Relaxed structures from a DFT study of an ordered monolayer of the silanetriol C12H28O3Si (O-H* + R-Si(OH)3 → O-Si(OH)2R* + H2O, R = dodecyl) on hydroxylated rutile SnO2(110), with 4.7 terminal OH and 4.7 bridging OH per nm²

They can include metastable forms, forms that only their symmetry keeps from distorting, and reference structures, such as a clean host or a free molecule. Many lattices were held, and may come from another functional. Learned potentials proposed many of the starting structures, and made any amorphous part.

A slab (24 C, 60 H, 40 O, 2 Si and 16 Sn atoms), relaxed in rev-vdW-DF2 with the first 30 atoms held:
142
Lattice="5.2423 3.6658 0 -3.8451 5.4987 0 0 0 54" pbc="T T F"
H -3.019 5.641 1
H -0.397 7.474 1
O -0.925 6.793 1.441
O 1.696 8.625 1.441
H 0.099 5.422 1.69
H 2.72 7.255 1.69
O 0.629 4.676 2.104
O 3.25 6.509 2.104
O 0.581 1.953 3.237
O 3.203 3.786 3.237
Sn -1.187 7.276 3.388
Sn 1.435 9.109 3.388
Sn -0.587 3.626 3.462
Sn 2.034 5.459 3.462
O -1.748 5.299 3.633
O 0.874 7.132 3.633
O 0.795 4.442 4.742
O 3.417 6.274 4.742
O -0.051 0.072 5.446
O 2.571 1.905 5.446
O -1.353 4.724 6.709
Sn -2.531 6.41 6.744
O 1.268 6.557 6.709
Sn 0.09 8.243 6.744
Sn -1.915 2.737 6.799
Sn 0.706 4.57 6.799
O 0.138 2.592 6.854
O 2.76 4.425 6.854
O -3.81 5.448 8.051
O -1.189 7.281 8.051
O -1.946 2.792 8.87
O 0.674 4.607 8.869
Sn 2.617 1.848 10.134
O 0.558 1.983 10.144
O 3.189 3.827 10.116
Sn 1.401 9.155 10.141
Sn -0.618 3.671 10.202
O -1.782 5.366 10.201
Sn 2.006 5.506 10.186
O 0.818 7.18 10.17
O 0.727 4.556 11.505
O 3.297 6.431 11.514
O 2.616 1.91 12.25
O 1.4 9.131 12.223
Sn 1.327 0.932 13.487
O 0.097 2.557 13.498
O -1.33 4.774 13.51
Sn 3.932 2.775 13.596
Sn 0.72 4.541 13.581
O 2.788 4.456 13.569
Sn 3.278 6.47 13.611
O 1.203 6.562 13.562
O -3.71 5.433 14.863
O 2.594 1.878 15.011
H -0.079 0.594 15.615
O 0.785 4.229 15.59
O 3.072 6.707 15.632
H 0.419 2.727 16.096
H 0.038 4.704 16.081
H 2.155 4.241 16.249
H -1.945 4.868 16.235
H 1.431 6.946 16.171
O 0.04 1.883 16.52
O 3.099 4.233 16.632
O -1.235 5.353 16.717
Si -0.887 6.985 16.675
O 0.727 7.116 16.846
Si 3.659 5.751 16.854
H 1.588 3.039 18.11
C 2.276 2.2 18.272
H -2.359 3.834 18.36
C -1.931 2.833 18.527
H 3.178 2.646 18.733
H 0.713 0.784 18.814
H 1.448 5.425 18.87
H -0.966 2.999 19.043
C 1.634 1.211 19.254
C 2.364 5.693 19.431
H -1.54 5.853 19.45
H 2.835 4.738 19.726
H 0.768 2.863 20.344
H 1.463 7.415 20.365
C 1.304 1.921 20.571
C 1.971 6.482 20.679
H -0.473 0.788 21.063
H 2.249 2.232 21.06
H 0.14 5.411 21.124
H 2.89 6.801 21.212
C 0.465 1.111 21.559
C 1.072 5.712 21.645
H -2.847 5.681 21.839
H 1.572 4.771 21.945
H -0.365 2.863 22.513
H 0.22 7.462 22.59
C 0.123 1.915 22.815
C 0.72 6.521 22.893
H 1.062 2.211 23.325
H 3.521 4.555 23.299
H -1.109 5.474 23.392
H 1.657 6.829 23.4
C -0.781 1.185 23.808
C -0.166 5.777 23.89
H 4.944 3.906 24.125
H 0.331 4.836 24.196
H -1.591 2.975 24.713
H 2.867 2.055 24.819
C -1.115 2.029 25.038
C -0.492 6.608 25.13
H -0.173 2.324 25.543
H 2.273 4.698 25.542
H -2.333 5.59 25.641
H 0.453 6.905 25.629
C 3.217 4.99 26.044
C -1.388 5.889 26.137
H 3.692 4.045 26.371
H -0.903 4.946 26.455
H 2.419 6.792 26.938
H 1.66 2.186 27.044
C 2.894 5.848 27.268
C -1.708 6.739 27.367
H -1.402 2.479 27.764
H 1.041 4.858 27.79
H 0.286 0.246 27.888
H -0.761 7.033 27.862
C 1.988 5.154 28.284
C -2.61 6.037 28.381
H 2.462 4.211 28.617
H -2.134 5.09 28.702
H 1.196 6.962 29.164
H 0.447 2.337 29.28
C 1.67 6.022 29.503
C 0.924 1.394 29.608
H 2.617 6.32 29.992
H 1.874 1.688 30.095
H -0.19 5.025 30.056
H 4.31 4.055 30.16
C 0.765 5.326 30.519
C 0.025 0.687 30.622
H 1.241 4.415 30.917
H -3.34 5.271 31.007
H 0.53 5.984 31.371
H -0.206 1.334 31.483

A slab (24 C, 60 H, 40 O, 2 Si and 16 Sn atoms), relaxed in rev-vdW-DF2 with the first 30 atoms held:
142
Lattice="5.2423 3.6658 0 -3.8451 5.4987 0 0 0 54" pbc="T T F"
H -3.019 5.641 1
H -0.397 7.474 1
O -0.925 6.793 1.441
O 1.696 8.625 1.441
H 0.099 5.422 1.69
H 2.72 7.255 1.69
O 0.629 4.676 2.104
O 3.25 6.509 2.104
O 0.581 1.953 3.237
O 3.203 3.786 3.237
Sn -1.187 7.276 3.388
Sn 1.435 9.109 3.388
Sn -0.587 3.626 3.462
Sn 2.034 5.459 3.462
O -1.748 5.299 3.633
O 0.874 7.132 3.633
O 0.795 4.442 4.742
O 3.417 6.274 4.742
O -0.051 0.072 5.446
O 2.571 1.905 5.446
O -1.353 4.724 6.709
Sn -2.531 6.41 6.744
O 1.268 6.557 6.709
Sn 0.09 8.243 6.744
Sn -1.915 2.737 6.799
Sn 0.706 4.57 6.799
O 0.138 2.592 6.854
O 2.76 4.425 6.854
O -3.81 5.448 8.051
O -1.189 7.281 8.051
O -1.932 2.765 8.88
O 0.686 4.599 8.884
Sn -3.843 5.496 10.117
Sn -1.216 7.322 10.123
O 0.571 1.986 10.158
Sn -0.621 3.664 10.221
O 3.183 3.812 10.153
O -1.79 5.35 10.157
Sn 2.015 5.504 10.22
O 0.834 7.183 10.155
O 0.678 4.612 11.533
O 3.307 6.431 11.564
O -3.82 5.466 12.185
O -1.172 7.277 12.222
O 0.162 2.565 13.514
O 2.766 4.403 13.481
Sn -2.52 6.388 13.486
Sn 0.115 8.247 13.502
Sn 0.712 4.562 13.609
O -1.366 4.714 13.657
Sn 3.347 6.365 13.73
O 1.272 6.561 13.721
O -0.026 0.046 14.837
O 2.609 1.924 14.886
O -1.684 2.441 15.748
O 0.664 4.491 15.65
H 1.729 8.622 15.689
H 0.498 3.565 15.976
H 0.031 1.633 16.252
H -0.382 5.338 16.382
Si 2.377 1.883 16.561
O 0.758 2.033 16.788
O -3.029 4.442 16.834
H -2.265 5.119 17.002
H 1.363 5.121 17.021
O -1.035 5.857 16.979
Si 2.93 6.632 17.186
H 3.4 4.021 17.346
C 3.27 2.993 17.699
O 1.76 5.652 17.76
H 0.425 8.049 17.764
H -0.243 3.837 18.237
C -1.128 3.296 18.601
H -0.746 2.328 18.97
C 2.641 2.971 19.109
H 1.805 3.683 19.146
H 2.224 1.974 19.349
H -2.26 4.998 19.398
H 4.432 4.034 19.68
C -1.735 4.1 19.774
C 3.7 3.349 20.15
H 0.109 5.128 20.201
H 2.741 7.16 20.294
H 0.436 7.95 20.433
C -0.647 4.544 20.762
H -0.118 3.648 21.144
H 2.572 4.929 21.077
C 3.146 4.036 21.391
H -1.664 6.282 21.57
H -0.216 1.349 21.764
H 2.424 3.377 21.912
C -1.144 5.379 21.947
C 4.263 4.455 22.341
H 0.753 6.358 22.3
H -1.902 4.808 22.519
H 4.781 3.554 22.722
C -0.006 5.799 22.884
H 3.295 6.22 23.125
H 0.511 4.891 23.253
C 3.805 5.316 23.511
H 2.903 2.069 23.721
H 0.481 2.596 23.799
H 3.046 4.77 24.106
C -0.438 6.65 24.082
C -0.276 2.063 24.41
H 1.499 7.566 24.398
H -1.199 6.102 24.672
H 0.233 1.156 24.79
C 0.728 7.039 24.995
H -1.176 3.861 25.206
H 1.219 6.121 25.371
C -0.683 2.945 25.585
H 3.681 3.339 25.809
H 1.259 3.851 25.854
H -1.447 2.42 26.192
C 0.328 7.919 26.182
C 0.5 3.329 26.47
H -2.971 5.164 26.477
H 0.995 2.408 26.835
H -0.438 7.395 26.788
C 1.506 8.303 27.08
H -0.369 5.13 27.297
H 1.999 7.384 27.452
C 0.125 4.209 27.66
H 4.475 4.607 27.899
H 2.077 5.095 27.891
H -0.631 3.687 28.28
C 4.955 3.68 28.268
C 1.328 4.582 28.525
H -2.196 6.42 28.592
H 4.18 3.16 28.865
H 1.82 3.658 28.88
C -2.963 5.881 29.181
H 0.484 6.399 29.391
H -2.474 4.956 29.538
C 0.972 5.466 29.719
H -0.032 2.166 30.044
H 1.868 5.742 30.299
C 0.457 1.234 30.376
H 0.276 4.95 30.402
H -0.264 0.69 31.01
H 1.316 1.512 31.006

A slab (24 C, 60 H, 40 O, 2 Si and 16 Sn atoms), relaxed in rev-vdW-DF2 with the first 30 atoms held:
142
Lattice="5.2423 3.6658 0 -3.8451 5.4987 0 0 0 54" pbc="T T F"
H -3.019 5.641 1
H -0.397 7.474 1
O -0.925 6.793 1.441
O 1.696 8.625 1.441
H 0.099 5.422 1.69
H 2.72 7.255 1.69
O 0.629 4.676 2.104
O 3.25 6.509 2.104
O 0.581 1.953 3.237
O 3.203 3.786 3.237
Sn -1.187 7.276 3.388
Sn 1.435 9.109 3.388
Sn -0.587 3.626 3.462
Sn 2.034 5.459 3.462
O -1.748 5.299 3.633
O 0.874 7.132 3.633
O 0.795 4.442 4.742
O 3.417 6.274 4.742
O -0.051 0.072 5.446
O 2.571 1.905 5.446
O -1.353 4.724 6.709
Sn -2.531 6.41 6.744
O 1.268 6.557 6.709
Sn 0.09 8.243 6.744
Sn -1.915 2.737 6.799
Sn 0.706 4.57 6.799
O 0.138 2.592 6.854
O 2.76 4.425 6.854
O -3.81 5.448 8.051
O -1.189 7.281 8.051
O 0.65 4.66 8.877
O 3.262 6.488 8.872
O 0.547 2.008 10.045
Sn -0.018 0.031 10.134
Sn 2.596 1.861 10.124
O 3.168 3.839 10.078
Sn -0.633 3.684 10.196
O -1.804 5.376 10.236
Sn 1.996 5.526 10.213
O 0.808 7.21 10.255
O -1.88 2.701 11.531
O 0.74 4.504 11.517
O -0.104 0.197 12.215
O 2.477 1.995 12.222
O 1.197 6.653 13.294
O -1.431 4.821 13.364
Sn 3.874 2.821 13.467
Sn 1.266 0.999 13.562
Sn 0.631 4.673 13.579
Sn 3.237 6.522 13.65
O 0.064 2.659 13.808
O 2.732 4.512 13.755
O 2.656 1.88 14.92
O 1.424 9.044 14.863
H 1.962 8.31 15.353
O 0.401 5.005 15.55
O 2.772 6.909 15.639
H 1.056 5.693 15.82
H 4.426 4.617 15.941
H 1 3.832 16.302
O -0.768 1.529 16.734
Si 2.47 1.972 16.65
O 1.596 3.312 16.944
O -2.249 6.145 17.026
Si 3.352 6.345 17.125
H 0.643 0.928 17.16
H 1.009 7.999 17.262
H 2.025 4.617 17.735
C 0.117 7.567 17.739
H -0.436 4.535 17.865
O 2.18 5.578 17.97
H 0.38 6.523 17.95
C -1.161 3.862 18.337
H -1.969 4.511 18.711
H 3.903 3.873 18.953
C 3.713 2.797 19.092
H 0.236 2.39 19.157
H 2.651 2.723 19.386
C -0.521 3.113 19.515
H 1.572 7.144 19.83
H 0.899 4.681 19.915
H -1.287 2.519 20.049
C 0.749 7.751 20.245
C 0.143 4.096 20.471
H -3.199 5.792 20.568
H -0.612 4.829 20.817
H 0.152 7.049 20.856
C 1.349 8.826 21.16
H 1.504 2.652 21.331
H 4.401 4.01 21.522
C 0.807 3.442 21.674
H 2.308 4.975 21.878
H -2.429 3.798 21.993
H 0.048 2.925 22.293
C -3.146 4.561 22.358
C 1.571 4.453 22.521
H -1.65 6.111 22.587
H 0.875 5.239 22.874
H 1.376 7.676 22.994
C -2.394 5.583 23.216
H 2.974 3.04 23.359
H 0.747 0.864 23.565
C 2.288 3.834 23.713
H 3.81 5.357 23.875
H -0.999 4.166 24.078
H 1.549 3.325 24.364
C -1.683 4.965 24.424
C 3.07 4.856 24.53
H -0.147 6.48 24.619
H 2.385 5.655 24.873
H -2.429 4.459 25.069
C -0.896 5.975 25.262
H 4.47 3.449 25.389
H -1.577 6.774 25.612
C 3.785 4.248 25.733
H 0.077 2.092 25.897
H 0.492 4.55 26.118
H 3.041 3.746 26.383
C -0.678 1.609 26.548
C -0.185 5.353 26.466
H 1.357 6.862 26.659
H -1.361 2.421 26.864
H -0.933 4.853 27.113
C 0.609 6.358 27.303
H -3.16 5.697 27.459
H -0.066 7.159 27.659
C 0.014 1.02 27.775
H 1.556 2.523 27.889
H 2.01 4.941 28.14
H 4.5 4.22 28.438
C 1.322 5.727 28.501
C 0.814 2.055 28.564
H -2.39 3.599 28.741
H 0.137 2.871 28.878
H 0.579 5.209 29.135
C 2.094 6.739 29.345
H -1.625 6.171 29.499
C 1.525 1.478 29.787
H 1.42 7.505 29.763
H 2.616 6.253 30.185
H 2.106 2.249 30.318
H 0.802 1.051 30.501

A slab (8 H, 36 O and 16 Sn atoms), relaxed in rev-vdW-DF2 with the first 30 atoms held:
60
Lattice="5.2423 3.6658 0 -3.8451 5.4987 0 0 0 54" pbc="T T F"
H -3.019 5.641 1
H -0.397 7.474 1
O -0.925 6.793 1.441
O 1.696 8.625 1.441
H 0.099 5.422 1.69
H 2.72 7.255 1.69
O 0.629 4.676 2.104
O 3.25 6.509 2.104
O 0.581 1.953 3.237
O 3.203 3.786 3.237
Sn -1.187 7.276 3.388
Sn 1.435 9.109 3.388
Sn -0.587 3.626 3.462
Sn 2.034 5.459 3.462
O -1.748 5.299 3.633
O 0.874 7.132 3.633
O 0.795 4.442 4.742
O 3.417 6.274 4.742
O -0.051 0.072 5.446
O 2.571 1.905 5.446
O -1.353 4.724 6.709
Sn -2.531 6.41 6.744
O 1.268 6.557 6.709
Sn 0.09 8.243 6.744
Sn -1.915 2.737 6.799
Sn 0.706 4.57 6.799
O 0.138 2.592 6.854
O 2.76 4.425 6.854
O -3.81 5.448 8.051
O -1.189 7.281 8.051
O -1.946 2.785 8.874
O 0.667 4.626 8.875
Sn -0.011 0.015 10.131
O 0.567 1.997 10.119
O 3.173 3.818 10.113
Sn -1.221 7.328 10.129
Sn -0.618 3.675 10.205
O -1.804 5.352 10.192
Sn 2.004 5.507 10.201
O 0.835 7.196 10.192
O 0.686 4.606 11.525
O 3.351 6.367 11.525
O 2.619 1.841 12.217
O 5.191 3.736 12.222
Sn 1.301 0.936 13.52
Sn 3.917 2.769 13.526
O -1.437 4.728 13.499
O 1.293 6.636 13.545
O 0.186 2.64 13.585
Sn -1.9 2.722 13.623
O 2.697 4.398 13.581
Sn 0.652 4.65 13.618
O -0.075 0.116 14.93
O -1.153 7.229 14.922
H -0.581 0.859 15.384
H -0.623 6.478 15.356
O -1.607 2.476 15.629
O 0.431 5.05 15.613
H -0.087 4.325 16.031
H 2.781 5.931 16.066

A slab (24 C, 64 H, 58 O, 2 Si and 24 Sn atoms), relaxed in rev-vdW-DF2 with the first 45 atoms held:
172
Lattice="7.8635 5.4987 0 -3.8451 5.4987 0 0 0 54" pbc="T T F"
H -3.019 5.641 1
H -0.397 7.474 1
H 2.224 9.307 1
O -0.925 6.793 1.441
O 1.696 8.625 1.441
O 4.318 10.458 1.441
H 0.099 5.422 1.69
H 2.72 7.255 1.69
H 5.341 9.088 1.69
O 0.629 4.676 2.104
O 3.25 6.509 2.104
O 5.871 8.342 2.104
O 0.581 1.953 3.237
O 3.203 3.786 3.237
O 5.824 5.619 3.237
Sn -1.187 7.276 3.388
Sn 1.434 9.109 3.388
Sn 4.056 10.941 3.388
Sn -0.587 3.626 3.462
Sn 2.034 5.459 3.462
Sn 4.655 7.292 3.462
O -1.748 5.299 3.633
O 0.873 7.132 3.633
O 3.495 8.965 3.633
O 0.795 4.442 4.742
O 3.417 6.274 4.742
O 6.038 8.107 4.742
O -0.051 0.072 5.446
O 2.571 1.905 5.446
O 5.192 3.737 5.446
O -1.353 4.724 6.709
Sn -2.531 6.41 6.744
O 1.268 6.557 6.709
Sn 0.09 8.243 6.744
O 3.89 8.39 6.709
Sn 2.711 10.076 6.744
Sn -1.915 2.737 6.799
Sn 0.706 4.57 6.799
Sn 3.328 6.403 6.799
O 0.138 2.592 6.854
O 2.76 4.425 6.854
O 5.381 6.258 6.854
O -3.81 5.448 8.051
O -1.189 7.281 8.051
O 1.433 9.114 8.051
O -1.954 2.816 8.874
O 0.653 4.644 8.879
O 3.271 6.471 8.871
Sn -0.011 0.021 10.125
Sn 2.612 1.853 10.134
O 0.558 2.004 10.082
Sn 5.225 3.688 10.131
O 3.174 3.834 10.074
O 5.792 5.668 10.094
Sn -0.61 3.689 10.225
O -1.797 5.371 10.229
Sn 1.989 5.509 10.206
O 0.822 7.204 10.233
Sn 4.614 7.353 10.181
O 3.434 9.036 10.209
O 3.338 6.375 11.511
O 5.962 8.207 11.503
O 0.744 4.554 11.563
O -0.067 0.121 12.202
O 2.554 1.973 12.222
O 5.138 3.787 12.234
O 3.812 8.498 13.297
O -1.38 4.816 13.418
Sn 1.286 0.975 13.516
Sn 3.891 2.814 13.545
Sn 6.515 4.676 13.503
O 1.204 6.612 13.547
O 0.079 2.631 13.62
Sn -1.991 2.849 13.571
Sn 3.266 6.512 13.582
Sn 0.656 4.617 13.715
O 5.317 6.313 13.673
O 2.752 4.512 13.806
O -3.823 5.499 14.872
O -1.179 7.287 14.864
O 1.448 9.166 14.959
H 2.018 8.427 15.352
H -0.167 0.66 15.637
O 3.208 7.128 15.556
O 5.583 8.483 15.569
H 4.681 8.096 15.713
H 2.458 2.165 15.817
O 0.477 4.502 15.754
H -1.205 2.258 16.237
H 4.389 4.742 16.486
O -0.268 1.946 16.579
H 0.898 5.853 16.726
Si 0.528 3.358 16.954
O 2.113 2.818 17.117
O 3.697 4.986 17.141
Si 3.006 6.517 17.081
H 2.765 3.568 17.259
O 1.404 6.407 17.384
H -2.135 4.481 17.882
H 3.795 8.699 17.901
H -1.129 5.91 18.143
C 3.782 7.675 18.321
H 4.844 7.384 18.434
C -0.109 4.032 18.572
C -1.37 4.914 18.552
H 1.106 8.097 18.89
H 0.71 4.564 19.088
H -0.313 3.125 19.174
H 7.733 5.469 19.309
H 1.959 9.54 19.466
C 3.078 7.698 19.693
C 1.759 8.474 19.695
H 0.791 1.406 19.772
C -1.95 5.055 19.963
H 2.884 6.663 20.037
C -3.25 5.854 20.054
H 2.865 3.034 20.218
H -2.13 4.039 20.37
H 3.76 8.14 20.442
H -1.188 5.512 20.626
H 3.568 4.574 20.738
H 5.777 6.03 20.839
C 3.478 3.504 21.013
C 1.018 8.36 21.025
H -1.305 2.042 21.331
H 0.908 7.286 21.282
C -0.023 0.294 21.453
H 0.738 3.511 21.6
C 6.473 6.465 21.585
H 1.627 8.804 21.837
H 3.895 10.228 21.751
H 1.43 5.064 22.084
H 0.679 0.744 22.182
C 2.762 3.381 22.357
C 1.364 3.996 22.374
H 3.802 6.457 22.36
H 2.69 2.308 22.631
H 4.506 8 22.855
H -1.349 4.026 22.973
C 5.866 6.321 22.985
H 3.38 3.852 23.146
C 4.467 6.923 23.112
H 5.824 5.246 23.252
H -0.648 5.574 23.456
C 0.671 3.884 23.732
H 6.54 6.791 23.727
C -0.724 4.508 23.75
H 1.798 6.935 23.796
H 0.599 2.816 24.018
H 4.428 10.031 24.304
H 2.499 8.455 24.362
H 1.301 4.363 24.507
C 3.837 6.759 24.496
C 2.438 7.371 24.588
H 3.783 5.682 24.748
H -2.749 6.087 24.776
C -1.433 4.407 25.101
C -2.83 5.027 25.085
H -0.289 7.425 25.222
H 4.494 7.219 25.26
H -1.506 3.343 25.399
H 4.29 3.421 25.845
H -0.819 4.901 25.879
C 1.758 7.18 25.943
C 0.375 7.83 26.004
H 1.673 6.098 26.157
H 7.143 5.38 26.369
C 4.308 10.441 26.427
H 2.401 7.599 26.739
H 4.2 9.393 26.753
H -0.113 7.665 26.978
H -3 5.479 27.213

A slab (24 C, 64 H, 58 O, 2 Si and 24 Sn atoms), relaxed in rev-vdW-DF2 with the first 45 atoms held:
172
Lattice="-9.0874 1.8329 0 1.2239 -7.3316 0 0 0 54" pbc="T T F"
H -7.037 -5.356 1
H -4.416 -3.524 1
H -1.795 -1.691 1
O -4.943 -4.205 1.441
O -2.322 -2.372 1.441
O -8.788 1.294 1.441
H -3.92 -5.576 1.69
H -1.299 -3.743 1.69
H -7.765 -0.077 1.69
O -3.39 -6.321 2.104
O -0.769 -4.488 2.104
O -7.235 -0.822 2.104
O -7.282 -3.546 3.237
O -4.661 -1.713 3.237
O -2.04 0.12 3.237
Sn -5.205 -3.722 3.388
Sn -2.584 -1.889 3.388
Sn -9.05 1.777 3.388
Sn -1.984 -5.538 3.462
Sn -8.45 -1.872 3.462
Sn -5.829 -0.04 3.462
O -5.766 -5.699 3.633
O -3.145 -3.866 3.633
O -0.524 -2.033 3.633
O -0.602 -4.723 4.742
O -7.068 -1.057 4.742
O -4.447 0.776 4.742
O 1.173 -7.26 5.446
O -5.293 -3.594 5.446
O -2.672 -1.761 5.446
Sn -6.549 -4.588 6.744
O -2.75 -4.44 6.709
Sn -3.928 -2.755 6.744
O -0.129 -2.607 6.709
Sn -1.307 -0.922 6.744
O -6.595 1.058 6.709
Sn -0.691 -4.594 6.799
Sn -7.157 -0.928 6.799
Sn -4.536 0.904 6.799
O -1.259 -6.572 6.854
O -7.725 -2.907 6.854
O -5.104 -1.074 6.854
O -5.207 -3.717 8.051
O -2.586 -1.884 8.051
O -9.052 1.782 8.051
O -3.371 -6.346 8.871
O -0.751 -4.513 8.869
O -7.214 -0.846 8.871
Sn 1.204 -7.308 10.137
Sn -5.264 -3.64 10.13
O -7.318 -3.496 10.069
Sn -2.64 -1.807 10.128
O -4.694 -1.661 10.066
O -2.072 0.174 10.075
O -5.827 -5.624 10.24
Sn -2.033 -5.479 10.2
O -3.206 -3.79 10.23
Sn 0.598 -3.645 10.194
O -0.583 -1.96 10.231
Sn -5.87 0.021 10.196
O -0.664 -4.638 11.498
O -7.119 -0.967 11.519
O -4.527 0.867 11.526
O 1.135 -7.205 12.239
O -5.356 -3.51 12.217
O -2.737 -1.653 12.216
O -2.813 -4.35 13.29
O -0.187 -2.51 13.337
Sn -6.598 -4.519 13.541
Sn -3.972 -2.676 13.5
Sn -1.355 -0.849 13.535
O -6.675 1.125 13.45
Sn -3.383 -6.314 13.625
Sn -0.761 -4.503 13.57
O -7.782 -2.873 13.626
Sn -7.221 -0.865 13.605
O -1.324 -6.512 13.706
O -5.128 -0.991 13.811
O -5.191 -3.692 14.898
O -2.562 -1.924 14.913
O 1.204 -7.3 14.959
H -4.622 -4.452 15.305
H -2.018 -2.678 15.339
O -0.922 -3.986 15.541
O -3.627 -5.685 15.573
O -7.448 -0.928 15.611
H -8.348 -1.311 15.799
H -1.12 -4.8 16.072
Si 0.8 -7.031 16.614
O -0.778 -6.593 16.597
H -6.995 -3.073 16.626
H -4.659 -1.234 16.584
H -7.057 0.105 16.576
H -2.719 0.06 16.748
O -4.29 -0.495 17.105
Si -5.088 0.981 17.075
O -6.701 0.769 17.291
C -7.286 -3.83 17.372
O -0.349 -1.123 17.435
H -6.351 -4.282 17.744
H -2.747 -3.352 17.67
H -8.527 0.529 17.764
H 0.151 -4.462 18.126
H -4.388 -3.553 18.306
H -2.063 -5.589 18.524
C -3.14 -5.351 18.461
C -3.33 -3.823 18.484
C -8.043 -3.145 18.529
H -6.638 -1.51 18.513
H 0.662 -5.73 19.247
H -2.405 -1.225 19.222
C -7.174 -2.12 19.262
H -3.584 -5.781 19.38
H 0.25 -2.617 19.593
H -4.087 -1.444 19.721
C -2.89 -3.245 19.833
H -6.392 -2.641 19.848
H -6.676 0.492 19.834
H -1.836 -3.527 20.017
C -3.046 -1.731 19.968
C -7.978 -1.183 20.167
H -3.472 -3.742 20.634
C -7.154 -0.009 20.696
H -1.017 -6.52 20.815
H -8.819 1.361 20.834
H -5.521 -4.6 20.994
H -8.419 -1.75 21.01
H -6.33 -0.383 21.333
H -3.925 0.547 21.275
C -2.703 -1.232 21.373
C -2.884 0.276 21.542
C -7.975 1.023 21.467
H -1.662 -1.511 21.62
C -5.932 -5.092 21.897
H -7.605 -3.737 22.119
H -3.335 -1.758 22.113
H -5.519 -2.35 22.225
H -0.94 -4.497 22.428
H -8.433 0.55 22.358
H -5.056 -5.424 22.488
C -6.729 -4.073 22.709
H -2.633 -4.807 22.818
C -1.361 -6.555 22.955
C -1.597 -5.054 23.126
C -5.905 -2.858 23.131
H -0.316 -6.798 23.219
H -7.584 -1.524 23.432
H -5.48 -0.143 23.445
H -7.139 -4.565 23.612
H -5.012 -3.2 23.691
H -3.213 0.223 23.677
H -0.87 -2.525 23.984
C -6.681 -1.852 23.982
H -2.566 -2.761 24.409
C -5.851 -0.627 24.367
C -1.359 -4.555 24.551
C -1.536 -3.044 24.702
H -7.527 0.735 24.673
H -0.337 -4.837 24.87
H -7.047 -2.353 24.899
H -4.951 -0.958 24.919
H -2.048 -5.079 25.243
C -6.621 0.395 25.202
H -4.784 -6.047 25.422
H -0.767 -0.48 25.551
H -2.461 -0.72 26.021
C -1.249 -2.534 26.114
H -6.943 -0.037 26.164
C -1.425 -1.022 26.25
H -0.217 -2.815 26.394
H -1.911 -3.053 26.831
H -1.192 -0.673 27.269
